DFT results

amorphous SiO2 with 4.1 OH/nm², reaction O-H* + AlH3(NMe3) → O-AlH2(NMe3)* + H2 (AlH3(NMe3) = trihydrido(trimethylamine)aluminium) at a full inhibitor layer of (dimethylamino)trimethylsilane (bound by SiMe3(NMe2) + H* → SiC3H9* + C2H7N; 2.8 per nm²), lateral cell area 1.45 nm², under 10 Pa of gas by transition-state theory on optB88-vdW//r2SCAN+rVV10 (remark: not checked against measurements; one patch of a glass that a learned potential made; the slab has a lower form; with estimated vibrations) => log₁₀ of the net reaction rate per surface site (s⁻¹) at 150 °C, side reactions ignored -8.3, log₁₀ of the net reaction rate per surface site (s⁻¹) at 250 °C, side reactions ignored -6.9, log₁₀ of the net reaction rate per surface site (s⁻¹) at 350 °C, side reactions ignored -5.9